## Ca6Ge2SO [C2/m]
DFT-r2SCAN results
remark: doubtful: the cell and its end members may not have kept one structure
E_mix (ref. Ca3GeO and Ca3GeS, both Imma): 36.73 meV per atom